Calculated properties

Calculations on CoPt3Ge4 (Pm) with DFT (PBE) yield a shortest distance from Pt to its first shell of neighbours of 2.423 Å and a longest distance from Pt to its first shell of neighbours of 3.021 Å.
With DFT (PBEsol), we obtain for monoclinic Sn2Zn3Pt3 (Pm) a shortest distance from Pt to its first shell of neighbours of 2.550 Å and a longest distance from Pt to its first shell of neighbours of 3.227 Å.
With PBE+D3(BJ), we obtain for monoclinic PtSnS2Se2 (Pm) a shortest distance from Pt to its first shell of neighbours of 2.433 Å and a longest distance from Pt to its first shell of neighbours of 2.503 Å.
Calculations on monoclinic Al2CuPt (P2/m) with DFT (PBEsol) yield a shortest distance from Pt to its first shell of neighbours of 2.604 Å and a longest distance from Pt to its first shell of neighbours of 2.831 Å.
Calculations on monoclinic PtHfS4 (P2/m) with PBE+D3(BJ) yield a shortest distance from Pt to its first shell of neighbours of 2.419 Å and a longest distance from Pt to its first shell of neighbours of 2.443 Å.
With DFT (PBE), we obtain for monoclinic Pt3TiSi4 (Pm) a shortest distance from Pt to its first shell of neighbours of 2.420 Å and a longest distance from Pt to its first shell of neighbours of 3.084 Å.
With r2SCAN meta-GGA, we obtain for PtCu5 (C2/m) a shortest distance from Pt to its first shell of neighbours of 2.599 Å and a longest distance from Pt to its first shell of neighbours of 2.692 Å.
With DFT (PBEsol), we obtain for monoclinic Co3Pt2PdO6 (C2/m) a shortest distance from Pt to its first shell of neighbours of 1.983 Å and a longest distance from Pt to its first shell of neighbours of 1.983 Å.
With DFT (PBE), we obtain for monoclinic Pt2SnTiS8 (C2/m) a shortest distance from Pt to its first shell of neighbours of 2.399 Å and a longest distance from Pt to its first shell of neighbours of 2.420 Å.
With DFT (PBEsol), we obtain for monoclinic CoPd4PtSi3 (Pm) a shortest distance from Pt to its first shell of neighbours of 2.539 Å and a longest distance from Pt to its first shell of neighbours of 2.832 Å.